First-principles data

At the rev-vdW-DF2 level, the reaction Ni(Cp)* → Ni(cyclo[CCHCHCHCH])* + H* on Al/Ni-terminated NiAl(110) (remark: this method puts whole depositions too far uphill) shows a reaction energy (each species adsorbed separately) of 1.05 eV. At the PBEsol ΔSCF on r2SCAN+rVV10 geometries level, a C atom (in C2H5Al; bonded to 3 H and C) of the adsorbed product of the step O-H* + O-AlEt2* → (O)2AlEt* + C2H6 (earlier: AlEt3 monomer binds at O-H and loses Et as C2H6) on OH-terminated amorphous SiO2 (4.1 OH nm⁻²) (coverage 0.69 × 10¹⁴ cm⁻²) (remark: not checked against measurements; one small patch, and a learned potential made the glass; the surface is metastable, as it has a lower form; the product may have lower forms) shows a core-level C 1s binding-energy shift (relative to C bonded to 3 H and C in gaseous AlEt3) of 0.17 eV. According to a collision-limit estimate on PBE0-D3(BJ), the gas-phase reaction TiEt3 → TiEt2 + Et (remark: not checked against measurements) has a log10 of an upper bound on the high-pressure rate constant in s⁻¹ (200 °C) of -7.4, a log10 of an upper bound on the high-pressure rate constant in s⁻¹ (300 °C) of -2.8 and a log10 of an upper bound on the high-pressure rate constant in s⁻¹ (400 °C) of 0.4. At the RPBE-D3//r2SCAN+rVV10 level, HfBr4 on β-Si3N4(0001) with 6.0 F and 6.0 NH per nm² (non-dissociative adsorption, θ = 0.67 nm⁻²) (remark: not checked against measurements) shows an adsorption energy (negative if bound) of -0.49 eV. According to RPBE//rev-vdW-DF2, NH3* → NH2* + H* on the Si-terminated NiSi2(111) surface has an activation barrier from the adsorbed reactant of 0.94 eV and an energy of the transition state relative to the gas-phase reactant of 0.57 eV. At the HSE06 on r2SCAN geometries level, an O atom (of a hydroxyl; neighbours Zn at 2.06 Å (which has 5 O), Ga at 2.11 Å (5 O), In at 2.49 Å (6 O); H at 0.970 Å; 0.97 Å from the defect) at interstitial H (charge -1; as a hydroxyl; nearest metals Zn at 2.5 Å, Ga at 2.5 Å, In at 2.7 Å, In at 2.8 Å and Ga at 3.0 Å) in amorphous In-Ga-Zn-O (In:Ga:Zn = 3:2:1) (remark: such values missed their lab check; a learned potential made the glass; metals trap two of the electrons, and in HSE06 such forms are almost never as stable as charge +1) shows a quadrupole coupling C_Q of ¹⁷O of -6.11 MHz and a field-gradient asymmetry η of 0.55. According to r2SCAN ΔSCF, a Zn atom (with a share of the trapped electrons; neighbours O at 1.96 and 2.05 Å; nearest metal Zn at 2.41 Å; 4.02 Å from the defect) at interstitial H (charge -1; as a hydroxyl; nearest metals Zn at 2.4 Å, Zn at 2.4 Å, Zn at 2.6 Å, Zn at 2.6 Å and Zn at 2.7 Å) in a-Ga-Zn-O (cation ratio Ga:Zn = 1:5) (remark: not checked against measurements; a learned potential made the glass; metals trap two of the electrons, and in HSE06 such forms are almost never as stable as charge +1; includes a lasting rearrangement of the glass; without the cell's charged background, about 0.2 eV higher per unit of positive charge) has a core-level Zn 2p binding-energy shift (relative to its element's mean in the defect-free film) of 0.20 eV. According to r2SCAN+rVV10, the reaction O(surface) + 2 HF(g) → 2 F(surface) + H2O(g) on F-containing a-HfO2 after O → 2 F exchange at 0.8 O/nm² (rearranged structure) (1.20 nm^2 surface supercell) (remark: not checked against measurements; one patch of a glass that a learned potential made) has a mean reaction energy (from zero up to this coverage) of -1.64 eV.